First-principles data

Within rev-vdW-DF2, the reaction Rh(cod)(Cp)* + H* → Rh(cod)* + CpH* on Rh(111) precovered with 10.2 H per nm² (1.57 nm² cell, cod: 1,5-cyclooctadiene) (remark: this method missed its lab check on clean surfaces' barriers; a lower path may have been missed; only an estimate, as no saddle converged) is found to have an activation energy relative to the separately adsorbed reactants of 0.90 eV. Within RPBE//rev-vdW-DF2, the reaction Al(CH3)2* + MoO2I2* → Al(CH3)2I* + MoO2I* on Mo(111) (remark: a bond is so stretched that an adsorbate may be little more than its pieces; the barrier may be far too high, as the path may not begin at the reactant's lowest pose; the path's real top is probably higher; only an estimate, as no saddle converged) is found to have an activation energy relative to the separately adsorbed reactants of 1.69 eV.